{"formula": "InAl4P5(100) surface", "sg": "I-4, #82", "case": "4.4 Å thick", "xc": "HISS", "computed smallest direct gap [eV]": 1.702}
{"formula": "CdZn2O3", "sg": "Cc, #9", "xc": "HSE06", "computed smallest direct gap [eV]": 1.729}